Calculated properties

Calculations on Hf₀.₅Zr₀.₅O₂ in the polar orthorhombic Pca2_1 structure with Gd replacing 6.25% and Ge replacing 3.12% of the cations, charge-balanced by vacancies on 1.56% of the O sites (fully relaxed, one Zr₁₅Hf₁₄Gd₂GeO₆₃ special quasirandom structure (SQS), single-domain, x_1 along the long axis and x_3 along P, with P referenced to fluorite) with r2SCAN meta-GGA (remark: not checked against measurements) yield a piezoelectric coefficient d31 of -2.9 pm/V, a piezoelectric coefficient d32 of -2.4 pm/V, a piezoelectric coefficient d15 of 0.0 pm/V and a piezoelectric coefficient d24 of 11.6 pm/V. With PBEsol on HSE06 geometries, we obtain for In on Hf's site next to interstitial H in monoclinic HfO2 (P21/c) (charge -1, spin 1/2, about C1 symmetry, nucleus: In with 7 O at 2.09 to 2.37 Å, part of the defect, 4.22 Å from the atom with the most spin) (remark: this charge is never the stable one; the isotropic part lacks core polarization) an A_iso(¹¹⁵In) of 4.61 MHz and a b(¹¹⁵In) (A∥ = a + 2b) of 0.26 MHz.